| crystal | symmetry | method | result |
|---|---|---|---|
| MgNi$_2$Sn | Fm$\bar{3}$m | linear response in PBEsol | dimensionless e-ph coupling constant 0.31 |
| Hg$_2$TaOF$_5$ | P1 | HSE06 | calculated minimum direct energy gap 4.40 eV |